{"compound": "InAlTe3", "space_group": "R3m", "system": "Ga substituting for Al, 1 in 7", "method": "rVV10", "average DOS within approximately ±0.4 eV of the Fermi level [states/eV per atom]": 0.200}
{"compound": "TiPd7Cu4", "space_group": "P-3m1", "system": "Pd-site In (In_Pd) (next to 4 Cu, 7 Pd and 3 Ti), 14.3% In", "method": "hybrid DFT (HSE06)", "average DOS within approximately ±0.4 eV of the Fermi level [states/eV per atom]": 0.349}
{"compound": "Ba2ZrCrO6", "space_group": "Fm-3m", "system": "Cr-site Mo (Mo_Cr), 1 in 4", "method": "DFT (PBEsol)", "average DOS within approximately ±0.4 eV of the Fermi level [states/eV per atom]": 0.244, "spin polarization around the Fermi energy [%]": 74.35, "net magnetic moment of the simulation cell (spin only) [μ_B]": 7.964, "maximum spin magnetic moment on a single atom [μ_B]": 2.113}
{"compound": "Sc4CS3", "space_group": "I4/mmm", "system": "S-site Se (Se_S) (site 2 of 2), 1 in 12", "method": "r2SCAN+SOC", "average DOS within approximately ±0.4 eV of the Fermi level [states/eV per atom]": 0.351}
{"compound": "TaNb2CN2", "space_group": "P-6m2", "method": "hybrid DFT (HSE06)", "average DOS within approximately ±0.4 eV of the Fermi level [states/eV per atom]": 0.266}
{"compound": "PdNi2Ge4", "space_group": "R-3m", "system": "Ni-site Cu (Cu_Ni), 1 in 8", "method": "hybrid DFT (HSE06)", "average DOS within approximately ±0.4 eV of the Fermi level [states/eV per atom]": 0.273}
{"compound": "C11b Cr2Al", "system": "Cr-site Y (Y_Cr), 1 in 18", "method": "DFT (r2SCAN)", "average DOS within approximately ±0.4 eV of the Fermi level [states/eV per atom]": 0.744}
{"compound": "ScCuSnSe2Te", "space_group": "Cmcm", "system": "Sn-site In (In_Sn), 1 in 6", "method": "DFT (r2SCAN)", "average DOS within approximately ±0.4 eV of the Fermi level [states/eV per atom]": 0.166}
{"compound": "TiBi", "space_group": "P213", "method": "MS-PBEl", "average DOS within approximately ±0.4 eV of the Fermi level [states/eV per atom]": 0.657}
{"compound": "Ba3Zn2Sn2", "space_group": "C2/m", "system": "Ba-site Cs (Cs_Ba) (8-fold site), 1 in 12", "method": "DFT (r2SCAN)", "average DOS within approximately ±0.4 eV of the Fermi level [states/eV per atom]": 0.530}
{"compound": "NbRuRhPt", "space_group": "Pmmm", "system": "neutral Rh-site vacancy (V_Rh), 32-atom cell", "method": "hybrid DFT (HSE06)", "average DOS within approximately ±0.4 eV of the Fermi level [states/eV per atom]": 0.415}
{"compound": "MnRuCoGa", "space_group": "F-43m", "method": "r2SCAN+rVV10", "average DOS within approximately ±0.4 eV of the Fermi level [states/eV per atom]": 0.802, "spin polarization around the Fermi energy [%]": 59.86, "maximum spin magnetic moment on a single atom [μ_B]": 3.001}